{"formula": "β-In0.25Ga1.75O3/β-Al0.25In0.25Ga1.5O3 on β-Ga2O3(−201)", "xc": "a dielectric-dependent hybrid with spin–orbit coupling", "conduction band offset of β-Al0.25In0.25Ga1.5O3 with respect to β-In0.25Ga1.75O3 [eV]": 0.155, "calculated Eg(β-In0.25Ga1.75O3) [eV]": 4.87, "calculated Eg(β-Al0.25In0.25Ga1.5O3) [eV]": 5.05}
{"formula": "film of DyH2(111) [Fm-3m] on CaCO3(10-14) [R-3c]", "xc": "r²SCAN+rVV10", "d_min (film–substrate) [Å]": 2.29, "interface dipole [eV]": 0.829}
{"formula": "R-3m KErS2(0001) on Pbam Pb3O4(110)", "xc": "r²SCAN+rVV10 with HSE06 band edges", "remark": "4f levels left out", "valence band offset of KErS2 with respect to Pb3O4 [eV]": 1.45, "conduction band offset of KErS2 with respect to Pb3O4 [eV]": 2.91}
{"formula": "film of Sb(0001) [R-3m] on HfS2(0001) [P-3m1]", "xc": "r²SCAN+rVV10", "remark": "this method failed a lab check: work of separation", "ideal work of separation [J m⁻²]": 0.295}
{"formula": "film of Cu(111) [Fm-3m] on Ca3PN(110) [Pm-3m]", "xc": "r²SCAN+rVV10", "remark": "this method failed a lab check: work of separation", "ideal work of separation [J m⁻²]": 1.09}
{"formula": "VN(100) [Fm-3m]/Ge2Sb2Te5(0001) [P-3m1] interface", "xc": "r²SCAN+rVV10 with HSE06 band edges", "remark": "this method failed a lab check: a barrier's change between two metals on one substrate", "n-type SBH [eV]": -0.171, "p-type SBH [eV]": 0.504}
{"formula": "Cd2AsBr", "sg": "I-42d", "case": "(211) surface", "xc": "r²SCAN+rVV10", "specific surface energy [J m⁻²]": 0.45}
{"formula": "film of Ta5Ge3(110) [I4/mcm] on BN(110) [F-43m]", "xc": "r²SCAN+rVV10", "d_min (film–substrate) [Å]": 1.92, "interface dipole [eV]": -0.946}
{"formula": "film of AcH2(110) [Fm-3m] on Ba2BiSbO6(11-20) [R-3]", "xc": "r²SCAN+rVV10", "remark": "this method failed a lab check: work of separation", "ideal work of separation [J m⁻²]": 2.23}
{"formula": "CaNb2O4(100) [Pbcm]/CaS(100) [Fm-3m] heterointerface", "xc": "r²SCAN+rVV10 with HSE06 band edges", "valence band offset of CaNb2O4 with respect to CaS [eV]": 2.78, "conduction band offset of CaNb2O4 with respect to CaS [eV]": 1.48}
{"formula": "single-layer MoSSe (S side down)/Zn(10-10)", "xc": "r²SCAN+rVV10 with HSE06 band edges", "remark": "this method failed a lab check: a barrier's change between two contacts, against spectra", "n-type SBH [eV]": 0.342, "p-type SBH [eV]": 1.61}
{"formula": "Ta3SiN", "sg": "Cmcm", "xc": "DFT-r2SCAN", "net magnetization [μB/atom]": 0.00}